DFT (r2SCAN) gives magnesium zinc beryllium sulfide (MgZn2Be3S6) (space group Pna21, No. 33) a mh* along the heaviest direction of 1.64 m0 and a vertical energy spacing from the valence band edge to the next band below of 0.02 eV.